Calculated properties

thermal ALD of CuAl2 on Al/Cu-terminated θ-CuAl2(101) from [Cu(iPr-amd)]2, then Al(N(CH3)2)3, then H2, doses: 10 Pa for 2 s then 100 Pa for 10 s then 100 Pa for 10 s, with 5 s purges, iPr-amd: N,N'-diisopropylacetamidinate | a mean-field microkinetic model on RPBE//rev-vdW-DF2 (worse than guessing on published processes) (remark: this model missed its lab check; growth from the precursor alone may be false; the precursor already loosens a ligand as it lands; the model has no sink for the precursor's carbon, so any that stays limits growth; saturation is unsure, as dense layers rebuild the surface; self-limited growth, off the film's composition, with solid C favoured; growth that counts as self-limited may still rise with the dose) | net Al growth per cycle (400 °C) 0.00 atoms/nm² | net Cu growth per cycle (400 °C) 18 atoms/nm²